Simulation summary

[GGA-PBE] Ga3Al2PAs4 (Cm): formation energy from the elements = -0.42 eV per atom
[SevenNet-0 (machine-learned potential)] Pb2HfZrO6 (R3m): formation energy from the elements = -2.54 eV per atom